formula; functional; ΔE_seg per defect [eV]; excess volume per unit area [Å]
Σ5(210) grain boundary in Cu with its roomy atom taken out and S for its tight atom, in a 4-fold cell; PET-MAD (a learned potential); 0.0223; 0.741